Simulation summary

- NbReS2Se2 (P-6m2): r2SCAN+D3(BJ) electronic density of states near the Fermi level (within about 0.2 eV) 0.571 states/eV per atom, DOS spin polarization near EF 30.33 %, highest spin magnetic moment among all atomic sites 0.578 μB
- Nb2TaB2 (P4/mbm), (001)-plane biaxial strain: +4.5%, cell clamped out of plane: WC electronic density of states near the Fermi level (within about 0.2 eV) 0.339 states/eV per atom
- LaCl (R-3m): r2SCAN+D3(BJ) electronic density of states near the Fermi level (within about 0.2 eV) 1.616 states/eV per atom, average vF 0.973 10⁵ m/s
- WP (P-6m2), -3% (0001) biaxial strain: PBEsol electronic density of states near the Fermi level (within about 0.2 eV) 0.341 states/eV per atom, average vF 7.566 10⁵ m/s, strain energy Es 35.01 meV per atom, mean biaxial stress (tension positive) -13.35 GPa
- Zr2SiGe (Pmmm): PBE electronic density of states near the Fermi level (within about 0.2 eV) 0.428 states/eV per atom
- Ni3PtGe4 (Pm), +1.5% (100) biaxial strain: optB86b-vdW electronic density of states near the Fermi level (within about 0.2 eV) 0.350 states/eV per atom
- ZrGa2-type Al2Ti, (001)-plane biaxial strain: -3.6%, cell clamped out of plane: PBE electronic density of states near the Fermi level (within about 0.2 eV) 0.404 states/eV per atom, strain energy Es 36.90 meV per atom, mean biaxial stress (tension positive) -11.22 GPa
- SnRu3C (Pm-3m), with the lattice vectors of Mn3SnC: optB86b-vdW electronic density of states near the Fermi level (within about 0.2 eV) 0.244 states/eV per atom